DFT results

crystal & system & method & calculated band gap (at the transition state) [eV] \\
\hline
Mg,W-codoped polar orthorhombic HfO2 (Pca2₁) with 6.25% Mg and 6.25% W on the cation sites & σ = 0, one Hf28Mg2W2O64 SQS supercell, coherent polarization reversal with polar/spacer layer exchange & HSE06 on r2SCAN+rVV10 geometries & 4.27 \\